HSE06 run on 4H-silicon carbide [P63mc], P_Si–Ti_Si pair, 4H polytype, charge 0, spin 1/2, on the quasi-cubic site of Si and the quasi-cubic site of Si, about C1 symmetry, nucleus: C with 3 Si at 1.84 to 1.85 Å and 1 Ti at 2.11 Å, 2.11 Å from the atom with the most spin finished: carbon-13 contact hyperfine coupling = -13.5 MHz, dipolar ¹³C hyperfine coupling constant T (A∥ = a_iso + 2T) = -0.81 MHz, Voronoi atomic spin population ρ = 0.013 electrons, site-projected net spin of s character (PAW sphere) = -0.002 electrons, p-orbital spin population in the atom's PAW sphere = -0.008 electrons
DD-PBE0 on HSE06 geometries run on cubic C (carbon) [Fd-3m], Na_C, charge -2, spin 1/2, about C3v symmetry, nucleus: C with 4 C at 1.47 to 1.56 Å and 1 Na at 2.46 Å, 1.47 Å from the atom with the most spin, mean of 3 alike finished: carbon-13 contact hyperfine coupling = -21.4 MHz, dipolar ¹³C hyperfine coupling constant T (A∥ = a_iso + 2T) = -1.07 MHz, Voronoi atomic spin population ρ = -0.004 electrons